Mg3Pb4Se7 (#12) by hybrid DFT (HSE06) → closest atom–atom distance 2.650 Å
La8PtAu2 (C2/m) by DFT (r2SCAN) → closest atom–atom distance 3.009 Å
CdSnO3 (#11) by hybrid DFT (HSE06) → closest atom–atom distance 2.000 Å
PbCO2Cl (#12) by hybrid DFT (HSE06) → closest atom–atom distance 1.248 Å